Computed values

With r2SCAN, we obtain for tetragonal MnBaLiAs₂ [I4̄m2, no. 119] a maximum local magnetic moment of 3.92 μB, a Js of 0.41 T, an absolute value of the spin polarization at EF of 100 % and an E(lowest non-FM order) − E(FM) of 64 meV per magnetic atom. With r2SCAN+U, we obtain for orthorhombic CrFeTlO₅ [Ima2, no. 46] a maximum local magnetic moment of 3.66 μB, a Js of 0.00 T and an E(lowest non-FM order) − E(FM) of -196 meV per magnetic atom. Calculations on CaMnGa2Si [P4/nmm] with r2SCAN yield a maximum local magnetic moment of 3.60 μB, a Js of 0.00 T, an absolute value of the spin polarization at EF of 0.0 % and an E(lowest non-FM order) − E(FM) of -175.7 meV per magnetic atom. Calculations on orthorhombic Cu₂SrO₃ [Cmmm, no. 65] with r2SCAN yield a maximum local magnetic moment of 0.52 μB.